Calculated properties

InTe (R3m) was studied in PBE+D3(BJ), where its lowest optical phonon frequency at Γ (imaginary shown as negative) equals 33.00 1/cm.
Within PBE, Pb2TiNbO6 (P4/mmm) is found to have a volume of 13.1 Å^3/atom.
Within vdW-DF-cx, FeMo2 (P-3m1) (P-3m1 ordering, 67% unlike pairs) is found to have an electronic density of states near the Fermi level (within about 0.4 eV) of 0.955 states/eV per atom, a near-EF spin polarization of 23.80 % and a largest on-site spin moment of 1.992 Bohr magnetons.
AuSbSn2 (P-3m1) was studied in PBE (remark: doubtful), where its average vF equals 9.757 10⁵ m/s.
BiSbO4 (Cmmm) was studied in vdW-DF-cx, where its electron effective mass m* equals 0.37 m_0.
Within PBE, GaH2F (P4/mmm) (remark: doubtful) is found to have a D_calc of 3.202 g/cc, a mean NN distance of 1.787 Å, an a of 3.437 Å and a mean bond length between the Ga site and its 4 nearest neighbours of 1.718 Å.
Fe3Co3PtNi5 (Pm) (+2.4% strain applied along the [001] axis) was studied in PET-OMat-S (machine-learned potential), where its volume equals 11.6 Å^3/atom.
Ru2IrAg (Pmm2) was studied in PBEsol, where its formation enthalpy equals 0.41 eV/atom.
Within LDA, NiAs-type CrTe (alternating spin-up and spin-down (0001) planes) (remark: doubtful) is found to have an electronic density of states near the Fermi level (within about 0.4 eV) of 1.024 states/eV per atom.
SnSi7Ge8 (P-4m2) (6 GPa) was studied in PBE0@PBE, where its calculated band-gap energy equals 1.27 eV.
In5Ga3S8 (P3m1) was studied in MACE-MPA-0+D3(BJ) (machine-learned potential), where its VRH shear modulus G equals 17.80 GPa, its VRH-averaged elastic modulus E equals 43.50 GPa, its C11 equals 74.62 GPa, its C12 equals 25.15 GPa, its C13 equals 0.82 GPa and its C33 equals 46.45 GPa.
CaCdPF (P4/nmm) was studied in r²SCAN+rVV10+SOC, where its C33 equals 88.36 GPa, its C44 equals 23.85 GPa, its Poisson's ratio (Hill) equals 0.302, its vL (polycrystal) equals 4.779 km s⁻¹, its transverse elastic wave velocity in the polycrystal equals 2.547 km s⁻¹ and its θD from elastic constants equals 322.4 K.